Computed values

AlWO4F (No. 15); r2SCAN+rVV10; magnetization M: 0.0 μB/atom
Sm2MgPdO6 (P21/c); r²SCAN (remark: 4f moments left out); magnetization M: 0.0 μB/atom
VPt3 intermetallic (No. 194); r²SCAN; modulus of elasticity in shear: 76 GPa; Young's modulus E: 208 GPa
SeS3 (No. 4); HSE; computed bandgap: 2.6 eV